Crystal; Space group; Functional; Polycrystalline shear modulus in the Voigt-Reuss-Hill approximation [GPa]; Modulus of elasticity (Hill average) [GPa]; C11 [GPa]; C12 [GPa]; C13 [GPa]; C33 [GPa]
Ru3NiGa2; P-3m1; PET-OMat-S (machine-learned potential); 93.51; 243.7; 365.1; 140.2; 113.3; 393.7